{"formula": "hexagonal BaMnCO3F2", "sg": "P6_3/m", "xc": "mBEEF", "largest atomic spin magnetic moment [μ_B]": 4.592}
{"formula": "monoclinic PbMn2I6", "sg": "C2/m", "xc": "rVV10", "largest atomic spin magnetic moment [μ_B]": 4.531}
{"formula": "monoclinic V2Pt3S3Se7", "sg": "Cm", "case": "sheet, 2 layers", "xc": "r2SCAN+D3(BJ)-ATM", "largest atomic spin magnetic moment [μ_B]": 1.258}
{"formula": "triclinic K2MnHgCl6", "sg": "P-1", "case": "(110) surface plane, 7.2 Å film", "xc": "GGA-PBEsol", "remark": "not the ground state", "largest atomic spin magnetic moment [μ_B]": 4.211}
{"formula": "orthorhombic Sr4TiCoO8", "sg": "Cmmm", "xc": "HSE06", "largest atomic spin magnetic moment [μ_B]": 1.026}
{"formula": "orthorhombic chromic oxide", "sg": "Immm", "xc": "HSE06", "remark": "not the ground state", "largest atomic spin magnetic moment [μ_B]": 2.880, "experimental value": "Cr2O3 (R-3c): ordered moment = 2.8 μB (for Cr, 4.2 K)"}
{"formula": "trigonal In7GaP5As3", "sg": "P3m1", "case": "neutral P vacancy defect (site 3 of 5), 48-atom cell", "xc": "M05", "largest atomic spin magnetic moment [μ_B]": 0.076}
{"formula": "CrZn4", "case": "(110) film, about 13 Å thick ({210} on the underlying cubic axes)", "xc": "HSE06", "remark": "doubtful: the result may have an error that comes from the set-up or the analysis", "largest atomic spin magnetic moment [μ_B]": 3.854}
{"formula": "trigonal CaMn2I6", "sg": "P-31m", "xc": "vdW-DF-C09", "largest atomic spin magnetic moment [μ_B]": 4.474}
{"formula": "monoclinic Mn4CuO8", "sg": "C2/m", "case": "(100) surface plane, 7.6 Å film", "xc": "r²SCAN", "largest atomic spin magnetic moment [μ_B]": 4.029}
{"formula": "tetragonal hafnium dioxide", "sg": "P4_2/nmc", "case": "W dopant on a Hf site, 1 in 16", "xc": "GGA-PBEsol", "remark": "doubtful: two programs disagree under PBEsol", "largest atomic spin magnetic moment [μ_B]": 1.069}
{"formula": "orthorhombic barium metastannate", "sg": "Imma", "case": "Ga dopant on a Sn site, 1 in 6", "xc": "r²SCAN", "largest atomic spin magnetic moment [μ_B]": 0.129}
{"formula": "triclinic La2ScFeO6", "sg": "P-1", "xc": "TASK", "remark": "not the ground state", "largest atomic spin magnetic moment [μ_B]": 4.225}
{"formula": "cubic LiTl2FeF6", "sg": "Fm-3m", "case": "neutral Tl vacancy defect, 40-atom cell", "xc": "LDA", "largest atomic spin magnetic moment [μ_B]": 3.883}
{"formula": "monoclinic Ni2VPO7", "sg": "Cm", "case": "Cr dopant on a Ni site, 1 in 6", "xc": "HSE06", "remark": "doubtful: two programs disagree under PBEsol", "largest atomic spin magnetic moment [μ_B]": 2.558}
{"formula": "hexagonal plutonium(III) chloride", "sg": "P6_3/m", "case": "(0001) surface plane, 8.3 Å film", "xc": "r²SCAN", "largest atomic spin magnetic moment [μ_B]": 4.732}
{"formula": "n = 2 Ruddlesden–Popper Sr3Ti2O7", "case": "Ag dopant on a Ti site, 10% Ag", "xc": "r²SCAN", "largest atomic spin magnetic moment [μ_B]": 0.381}
{"formula": "rhombohedral Mg2IrInO6", "sg": "R3", "xc": "optB88-vdW", "remark": "not the ground state", "largest atomic spin magnetic moment [μ_B]": 1.073}
{"formula": "monoclinic iron(II) diphosphate", "sg": "C2/m", "xc": "HSE06", "largest atomic spin magnetic moment [μ_B]": 3.713}
{"formula": "orthorhombic Rb2Co2NiS4", "sg": "Fmmm", "case": "(110) surface plane, 4.9 Å film", "xc": "r²SCAN", "largest atomic spin magnetic moment [μ_B]": 1.867}
{"formula": "cubic Rb2OsF6", "sg": "Fm-3m", "case": "(110) surface plane, 12.2 Å film", "xc": "HSE06", "largest atomic spin magnetic moment [μ_B]": 1.237}
{"formula": "tetragonal RbNbAsO5Cl", "sg": "P4/nmm", "case": "neutral O vacancy defect (1-fold site), 36-atom cell", "xc": "r²SCAN", "remark": "doubtful", "largest atomic spin magnetic moment [μ_B]": 1.116}
{"formula": "orthorhombic osmium(IV) chloride", "sg": "Cmmm", "xc": "mTASK", "largest atomic spin magnetic moment [μ_B]": 1.608}
{"formula": "monoclinic TiVO4", "sg": "C2/m", "case": "(001) surface plane, 12.3 Å film", "xc": "HSE06", "largest atomic spin magnetic moment [μ_B]": 0.777}